First-principles data

Calculations on tetragonal Fe2ThGe2 in I4/mmm, No. 139 with r2SCAN meta-GGA yield a strain at the best match to Fe(001) that keeps its symmetry of 0.0 %, a smallest cell that fits Fe(001) within 2% of 16 Å² and a strain at the best simple match to Fe(001) of 0.0 %. Calculations on tetragonal MnLaSiF in P4/nbm, No. 125 with r2SCAN meta-GGA yield a strain at the best match to Fe(001) that keeps its symmetry of 1.6 %, a smallest cell that fits Fe(001) within 2% of 33 Å², a strain at the best simple match to Fe(001) that keeps its symmetry of 1.6 % and a strain at the best simple match to Fe(001) of 1.6 %. Calculations on tetragonal Fe2Ba3O5F2 in I4/mmm, No. 139 with r2SCAN meta-GGA yield a strain at the best match to Fe(001) that keeps its symmetry of 2.6 %, a smallest cell that fits Fe(001) within 2% of 140 Å², a strain at the best simple match to Fe(001) that keeps its symmetry of 2.6 % and a strain at the best simple match to Fe(001) of 2.6 %. With r2SCAN meta-GGA, we obtain for hetaerolite (zinc manganese oxide) a strain at the best match to Fe(001) that keeps its symmetry of 0.6 %, a smallest cell that fits Fe(001) within 2% of 33 Å², a strain at the best simple match to Fe(001) that keeps its symmetry of 0.6 % and a strain at the best simple match to Fe(001) of 0.6 %.